1. palladium adatom on free-standing single-layer 1T-ZrS2: dielectric-dependent range-separated hybrid r2SCAN thermodynamically stable charge state with the Fermi level at mid-gap 0.00 e, highest stable charge state 1 e, minimum stable defect charge q_min 0.00 e
2. OH on Se's site in free-standing monolayer WSe2 (2H) under 2% biaxial compression: HSE06 thermodynamically stable charge state with the Fermi level at mid-gap 1 e, highest stable charge state 1 e, minimum stable defect charge q_min -1 e
3. OH2 at an sulfur site in freestanding monolayer 2H-MoS2: rev-vdW-DF2 thermodynamically stable charge state with the Fermi level at mid-gap 0.00 e
4. extra H atom at an interstitial site inside free-standing monolayer GaS: HSE06 thermodynamically stable charge state with the Fermi level at mid-gap 1 e, highest stable charge state 1 e, minimum stable defect charge q_min -1 e
5. free-standing monolayer 2H-MoSe2 with C replacing Se next to a vacancy of Se in the opposite Se plane: rev-vdW-DF2 thermodynamically stable charge state with the Fermi level at mid-gap 0.00 e
6. Sn on B's site beside O on N's site in free-standing monolayer h-BN: dielectric-dependent range-separated hybrid r2SCAN thermodynamically stable charge state with the Fermi level at mid-gap 0.00 e, highest stable charge state 1 e, minimum stable defect charge q_min -1 e
7. trigonal tellurium, Mo_i, with the pure elements as reservoirs: HSE06 (remark: an unsure finite-size correction; a lower state may be missing; a hybrid suits this metal reservoir poorly; not checked against measurements) equilibrium charge state for a mid-gap Fermi level 1 e
8. freestanding 2H-phase WS2 monolayer with one S atom replaced by P under 2% in-plane biaxial tension: rev-vdW-DF2 thermodynamically stable charge state with the Fermi level at mid-gap -1 e
9. Ag_ad on free-standing ML InSe: dielectric-dependent range-separated hybrid r2SCAN thermodynamically stable charge state with the Fermi level at mid-gap 1 e, highest stable charge state 1 e, minimum stable defect charge q_min -1 e
10. palladium adatom on free-standing single-layer 1T-PtS2: HSE06 (remark: a charge is only barely stable) thermodynamically stable charge state with the Fermi level at mid-gap 0.00 e, highest stable charge state 1 e, minimum stable defect charge q_min -1 e
11. substrate-free 1L 1T-PtSe2 containing an intralayer Cu interstitial: dielectric-dependent range-separated hybrid r2SCAN thermodynamically stable charge state with the Fermi level at mid-gap 0.00 e, highest stable charge state 1 e, minimum stable defect charge q_min -1 e